Computed values

AgBiK₂ (Cmcm), Ge dopant on a Bi site, 12.5% Ge-doped; HSE; calculated gap between filled and empty levels: 0.788 eV; net spin moment of the cell: 1 μB; largest spin moment on one atom: 0.250 μB
kesterite Cu₂GeTe₄Zn, Co dopant on a Cu site (site 1 of 2), doped with 25% cobalt and biaxially strained by +0.8% in the (001) plane; PBE0; calculated gap between filled and empty levels: 0.000 eV; net spin moment of the cell: 2 μB; largest spin moment on one atom: 2.065 μB
NaPSn (P6₃mc), neutral P on the Sn site, calculated in a cell of 24 atoms; DFT-LDA; calculated gap between filled and empty levels: 0.000 eV
Ge7Si (P3m1), neutral F interstitial, 32-atom cell; GFN1-xTB (tight binding); calculated gap between filled and empty levels: 0.000 eV
AlLaO₆Y₂ (R3), N dopant on an O site (next to 1 Al, 1 La and 2 Y), 16.7% N-doped; PBE0@PBE; calculated gap between filled and empty levels: 2.905 eV; net spin moment of the cell: 1 μB; largest spin moment on one atom: 0.254 μB
In₂SeTe (R3m); PBE+D3(BJ); calculated gap between filled and empty levels: 0.025 eV
MoS₂Te₂W (P3m1); PBE+D3(BJ); calculated gap between filled and empty levels: 0.120 eV
YPtBi (R3m), under -1.5% of biaxial strain in the (111) plane; RPBE; calculated gap between filled and empty levels: 0.000 eV
tetragonal O₃PbTi, In dopant on a Pb site, 25% In-doped; HSE; calculated gap between filled and empty levels: 1.136 eV; net spin moment of the cell: 0.999 μB; largest spin moment on one atom: 0.460 μB
GaIn₅N₆ (P3m1), Ti dopant on an In site (site 2 of 5), 1 out of 15; DFT-LDA; calculated gap between filled and empty levels: 0.000 eV
GeSi₂ (I-4m2), neutral Ge monovacancy, calculated in a cell of 30 atoms; GGA-PBEsol; calculated gap between filled and empty levels: 0.000 eV
AlN₈Sc₇ (C2/m); optB86b-vdW; calculated gap between filled and empty levels: 0.071 eV
wurtzite FH₄N, neutral H monovacancy (site 2 of 2), calculated in a cell of 36 atoms; HSE06@PBE; calculated gap between filled and empty levels: 4.314 eV; net spin moment of the cell: 1 μB; largest spin moment on one atom: 0.343 μB
Ge3Si (P-6m2), Ga substituting for Si, 1 in 8; GGA-PBEsol; calculated gap between filled and empty levels: 0.000 eV
Hg₂Se₅TeZn₄ (P3m1), Tl dopant on a Hg site (next to 4 Se), 25% Tl-doped; GGA-PBEsol (remark: doubtful: the moment doesn't fit the electron count, so bands are partly filled on this k-mesh); calculated gap between filled and empty levels: 0.000 eV
Ga6PAs5 (P3m1), neutral As vacancy (site 3 of 5), 36-atom cell; r²SCAN+D3(BJ); calculated gap between filled and empty levels: 0.000 eV
Al₂O₆TiV (R-3); GGA-PBEsol; calculated gap between filled and empty levels: 0.000 eV
cubic Ag₂O (Pn-3m), Cl dopant on an O site, 1 out of 8; SCAN; calculated gap between filled and empty levels: 0.000 eV
Ge₃Si₂Sn (P3m1), Ga dopant on a Si site (site 2 of 4), 1 out of 12; GGA-PBEsol (remark: doubtful: the cell isn't fully relaxed); calculated gap between filled and empty levels: 0.000 eV
As₂GaIn (R3m), neutral As monovacancy (next to 4 In), calculated in a cell of 32 atoms; PW91; calculated gap between filled and empty levels: 0.000 eV
AlGaIn₂P₄ (P3m1), neutral Al on the P site (next to 1 Al and 3 In), calculated in a cell of 32 atoms; GGA-PBE; calculated gap between filled and empty levels: 0.000 eV
Fe₄GeSi₃ (R3); GGA-PBEsol; calculated gap between filled and empty levels: 0.110 eV
GaIn₂Sb₃ (I-4m2); GGA-PBEsol; calculated gap between filled and empty levels: 0.000 eV
Ga₄SSe₃ (P3m1), neutral S monovacancy, calculated in a cell of 32 atoms; PBE+D3(BJ); calculated gap between filled and empty levels: 0.303 eV
B₂NP (P3m1), neutral B monovacancy (3-fold site), calculated in a cell of 36 atoms; GGA-PBE; calculated gap between filled and empty levels: 0.000 eV
AlAs₅Ga₄ (Cm), Fe dopant on a Ga site (site 2 of 4), 1 out of 12; GGA-PBEsol (remark: doubtful: the moment doesn't fit the electron count, so bands are partly filled on this k-mesh); calculated gap between filled and empty levels: 0.000 eV
Mo2Se3Te (Pmn21), Sb substituting for Mo (next to 3 Se and 3 Te), 1 in 8; r²SCAN+rVV10; calculated gap between filled and empty levels: 0.000 eV
FePS₃, neutral P monovacancy in a sheet, calculated in a cell of 30 atoms; DFT-LDA; calculated gap between filled and empty levels: 0.186 eV
Mo₄S₃Te₅ (Cm), neutral Te monovacancy (site 3 of 5), calculated in a cell of 24 atoms; r²SCAN+rVV10; calculated gap between filled and empty levels: 0.000 eV
2H-S₂W, neutral W monovacancy, calculated in a cell of 24 atoms; HSE; calculated gap between filled and empty levels: 0.194 eV
In2GaAs3 (P3m1), neutral Ga-on-In antisite (site 2 of 2), 24-atom cell; GGA-PBEsol; calculated gap between filled and empty levels: 0.000 eV
SrTiO3 (R3m), Fe substituting for Ti, 1 in 7; HSE; calculated gap between filled and empty levels: 0.000 eV; net spin moment of the cell: 4 μB; largest spin moment on one atom: 3.523 μB